crystal & symmetry & case & theory & result \\
\hline
ZrPt$_2$Se$_6$ & P$\bar{3}$m1, No. 164 & - & rev-vdW-DF2 & near-Fermi-level density of states (DOS, window half-width ≈ 0.2 eV) 0.157 states/eV per atom \\
CuIn$_2$SnO$_6$ & P$\bar{6}$m2, No. 187 & under biaxial strain of +1% in the (0001) plane & DFT (r2SCAN) & near-Fermi-level density of states (DOS, window half-width ≈ 0.2 eV) 0.088 states/eV per atom; spin polarization ratio near the Fermi energy -53.08 %; largest on-site spin moment 0.703 μB; strain-induced change in total energy 1.708 meV/atom; average in-plane stress (tensile positive) 2.403 GPa \\
TaMoIrCo5 & Amm2 & +3% biaxial strain in the (001) plane & DFT (PBEsol) & near-Fermi-level density of states (DOS, window half-width ≈ 0.2 eV) 0.900 states/eV per atom; spin polarization ratio near the Fermi energy 3.20 %; largest on-site spin moment 0.759 μB \\
NbTaP2 & P-6m2 & -3% uniaxial strain along [1-100] & DFT (PBE) & near-Fermi-level density of states (DOS, window half-width ≈ 0.2 eV) 0.159 states/eV per atom; Fermi-surface average of v$_F$ 3.526 10⁵ m/s; strain-induced change in total energy 10.11 meV/atom; longitudinal stress in uniaxial tension (+) or compression (−) -6.778 GPa \\